{"formula": "HfTiCN", "sg": "P4/mmm, No. 123", "case": "(110)-oriented surface, 9.0-Å-thick slab", "xc": "DFT (PBE)", "E_vac − E_F [eV]": 3.22}
{"formula": "HgZnF4", "sg": "Cmmm", "case": "(100) surface, 14.0 Å film", "xc": "DFT-LDA", "electron affinity χ [eV]": 6.88}
{"formula": "Al2ScLaO6", "sg": "Imm2, No. 44", "case": "(100)-oriented surface, 7.9-Å-thick slab", "xc": "DFT-LDA", "remark": "doubtful: the cell's symmetry or starting geometry may have kept it from a lower structure", "electron affinity χ [eV]": 3.65}
{"formula": "Ti3ZrSi8", "sg": "C222, No. 21", "xc": "DFT-LDA", "DOS near E_F (about ±0.4 eV) [states/eV per atom]": 0.337}